First-principles data

Compound, Symmetry, Theory, Remark, Maximum zone-center phonon frequency (no LO-TO splitting) [cm-1]
ordered K0.2Na0.8Cl, #166, HSE06, without LO-TO splitting, 237
Zr3S3Se2Te, #146, r²SCAN+D3(BJ), without LO-TO splitting, 306